DFT results

Q: What does LDA give for orthorhombic CdNi (Pnma)?
A: The E_f is 0.08 eV per atom.

Task: estimate the SevenNet-l3i5 (machine-learned potential) result for rhombohedral Ag3Ca2Sn (R-3m).
Answer: modulus of rigidity (Hill average) 16.61 GPa, modulus of elasticity (Hill average) 44.73 GPa, elastic stiffness c11 84.99 GPa, elastic stiffness c12 40.20 GPa, elastic stiffness c13 36.22 GPa and elastic stiffness c33 54.59 GPa

Task: estimate the rVV10 result for orthorhombic F3OW (Cmcm) (+2.4% biaxial strain in the (100) plane).
Answer: average volume per atom 13.4 Å3/atom

Q: What does r2SCAN give for tetragonal ordered CdSe0.2Te0.8 (I-4m2)?
A: The average volume per atom is 33.9 Å3/atom.